Calculated properties

- gas-phase electron-impact dissociative ionization e + ZrCl(OH)3 → Zr(OH)3⁺ + Cl + 2e: B2GP-PLYP-D3(BJ)//ωB97X-D3(BJ) (remark: not checked against measurements) thermochemical threshold energy at 0 K 11.51 eV
- the gas-phase dissociative ionization e⁻ + Ru(C6H6)(cod) → Ru(C6H6) + cod⁺ + 2 e⁻, cod: 1,5-cyclooctadiene: PBE0-D3(BJ)//ωB97X-D3(BJ) (remark: not checked against measurements; the double hybrid and the other functionals disagree) thermochemical threshold energy at 0 K 11.96 eV
- gas-phase dissociative electron attachment e⁻ + InMe2(SiH3) → InMe(SiH3)⁻ + CH3: r2SCAN-D4//ωB97X-D3(BJ) (remark: not checked against measurements) thermochemical threshold energy at 0 K 0.83 eV
- the gas-phase dissociative ionization e⁻ + HfF(NMe2)2 → Hf(NMe2)2⁺ + F + 2 e⁻: PBE0-D3(BJ)//ωB97X-D3(BJ) (remark: not checked against measurements) thermochemical threshold energy at 0 K 12.36 eV
- the gas-phase dissociative ionization e⁻ + YOCl → YO + Cl⁺ + 2 e⁻: PBE0-D3(BJ)//ωB97X-D3(BJ) (remark: not checked against measurements) thermochemical threshold energy at 0 K 17.62 eV
- gas-phase ion-pair formation e⁻ + YCl3(OMe2) → YCl3⁻ + Me2O⁺ + e⁻: ωB97M-V//ωB97X-D3(BJ) (remark: not checked against measurements) thermochemical threshold energy at 0 K 9.71 eV
- gas-phase electron-impact dissociative ionization IrHCl3 + e⁻ → Cl⁺ + IrHCl2 + 2e⁻: CCSD(T)//ωB97X-D3(BJ) (remark: not checked against measurements) thermochemical threshold energy at 0 K 15.20 eV
- gas-phase electron-impact dissociative ionization MoO2HCl + e⁻ → MoO2H⁺ (rearranged) + Cl + 2e⁻: CCSD(T)//ωB97X-D3(BJ) (remark: not checked against measurements; some of this molecule's thresholds have a large triples correction) thermochemical threshold energy at 0 K 12.68 eV
- gas-phase ion-pair formation e⁻ + SnMe3(NMe2) → SnMe2(NMe2)⁺ + CH3⁻ + e⁻: B2GP-PLYP-D3(BJ)//ωB97X-D3(BJ) (remark: not checked against measurements) thermochemical threshold energy at 0 K 8.73 eV
- gas-phase dissociative ionization e⁻ + SiH3(hmds) → SiH3 + hmds⁺ (rearranged) + 2 e⁻, hmds: bis(trimethylsilyl)amido: ωB97M-V//ωB97X-D3(BJ) (remark: not checked against measurements) thermochemical threshold energy at 0 K 10.19 eV
- dissociative electron attachment to gas-phase TaBr2 yielding Br⁻ and TaBr: CCSD(T)//ωB97X-D3(BJ) (remark: not checked against measurements; includes a large, rough spin-orbit shift; a ground state's spin is unsure) thermochemical threshold energy at 0 K 1.11 eV
- gas-phase dissociative electron attachment e⁻ + B(CH2Ph)Cl2 → B(CH2Ph)Cl + Cl⁻: ωB97M-V//ωB97X-D3(BJ) (remark: not checked against measurements) thermochemical threshold energy at 0 K 1.71 eV